Simulation summary

[ωB97M-V/SMD//B3LYP-D4] the aqueous cleavage of the Si-O bond of Si(OSiH3)2(SiH3)-OSiH3 (a cluster model of silicon's native oxide) by acid hydrolysis with H3O⁺, 3 further explicit waters, etchant at 1 mol/L, associative path (remark: this method missed its lab check; probably too high, as the hydronium must stay beside the bond): effective activation Gibbs energy at 25 °C (maximum rise above the lowest preceding minimum, reactants included) = 96.9 kJ mol⁻¹, decadic logarithm of the Eyring–Polanyi rate per bond in s⁻¹ at 25 °C with etchant at 1 mol dm⁻³ = -4.2, log k2 (Eyring, per bond, k2 in M⁻¹ s⁻¹, 25 °C, infinite dilution) = -4.2
[PBE0-D3(BJ)/SMD//B3LYP-D4] HF-promoted Si–N hydrolysis of the silicon nitride model cluster Si(NHSiH3)3-NH2 in water, microsolvated by 3 extra waters, 1 mol/L etchant, associative route, not the most favorable path found (remark: this method missed its lab check; ωB97M-V's Si-N barriers are far below those from measured etch rates): effective activation Gibbs energy at 25 °C (maximum rise above the lowest preceding minimum, reactants included) = 81.2 kJ mol⁻¹